{"compound": "CaSnTeO6", "space_group": "#149", "method": "PET-MAD-S 1.6 (machine-learned potential)", "isotropic shear modulus μ (Hill approximation) [GPa]": 54.79, "aggregate Young's modulus Y (VRH) [GPa]": 139.9, "elastic stiffness constant C11 [GPa]": 250.1, "elastic stiffness constant C12 [GPa]": 115.6, "elastic stiffness constant C13 [GPa]": 53.09, "elastic stiffness constant C33 [GPa]": 109.0}
{"compound": "Ga2TeSe", "space_group": "R3m", "method": "MACE-MPA-0+D3(BJ) (machine-learned potential)", "isotropic shear modulus μ (Hill approximation) [GPa]": 18.42, "aggregate Young's modulus Y (VRH) [GPa]": 46.38, "elastic stiffness constant C11 [GPa]": 73.02, "elastic stiffness constant C12 [GPa]": 21.76, "elastic stiffness constant C13 [GPa]": 15.60, "elastic stiffness constant C33 [GPa]": 45.89}
{"compound": "TaMoN2", "space_group": "#36", "method": "PET-OMAD-S (machine-learned potential)", "isotropic shear modulus μ (Hill approximation) [GPa]": 178.9, "aggregate Young's modulus Y (VRH) [GPa]": 455.1, "Hill-averaged Poisson ratio": 0.272, "longitudinal wave velocity of the polycrystalline aggregate [km/s]": 6.811, "polycrystalline transverse sound velocity [km/s]": 3.812, "Debye temperature from elastic wave velocities [K]": 580.9}
{"compound": "BeCuAgSnTe4", "space_group": "#82", "method": "MACE-MPA-0 (machine-learned potential)", "isotropic shear modulus μ (Hill approximation) [GPa]": 17.47, "aggregate Young's modulus Y (VRH) [GPa]": 46.32, "elastic stiffness constant C11 [GPa]": 58.96, "elastic stiffness constant C12 [GPa]": 37.06, "elastic stiffness constant C13 [GPa]": 37.03, "elastic stiffness constant C33 [GPa]": 58.38}